r²SCAN+rVV10 gives a shorted capacitor of polar (Pca21) Hf0.5Zr0.5O2 (001) between Mo(110) electrodes (8 cation planes thick, ordered alloy, bcc Mo strained to fit the film, abrupt single-domain model, polarization counted from cubic fluorite, with 1 O added for each outermost cation at its top interface, polarized away from the top interface, at the interface that the polarization points toward) (remark: not checked against measurements; the film reconstructed here) an areal density of Zr(film)–Mo(electrode) contacts of 13.9 per nm², a minimum d(Zr–Mo) across the interface (film Zr, electrode Mo) of 2.80 Å and an average Zr–Mo contact length (Zr in the film, Mo in the electrode) of 3.19 Å.